With r2SCAN meta-GGA, we obtain for monoclinic Mg5Zn2O7 (C2/m, monoclinic) a lattice parameter a of 9.457 Å, a b of 4.221 Å, a cell length c of 6.672 Å, a density of 4.588 g/cc, an average nearest-neighbor distance of 2.098 Å and a lattice angle β of the conventional cell of 98.03 deg. Calculations on cubic ZrO2 (Fm-3m) (at 3 GPa) with DFT (PBE) yield a lattice parameter a of 5.101 Å, a density of 6.168 g/cc and an average nearest-neighbor distance of 2.209 Å. In experiments on ZrO2 (cubic, Fm-3m) at ambient pressure, a = 5.11 Å and the density is 5.89 g/cm³ (single crystal).